Computed values

| Compound | Symmetry | Functional | Density of states within about 0.2 eV of the Fermi energy [states/eV per atom] |
|---|---|---|---|
| Ir2Ti | Cmmm | rVV10 | 0.593 |